Simulation summary

Ca<sub>2</sub>Pt<sub>6</sub>P (C2/m); r2SCAN; Ca 3d contribution to N(E<sub>F</sub>) in states per eV per Ca atom: 0.14; Pt 5d contribution to N(E<sub>F</sub>) in states per eV per Pt atom: 0.34; P 3p contribution to N(E<sub>F</sub>) in states per eV per P atom: 0.30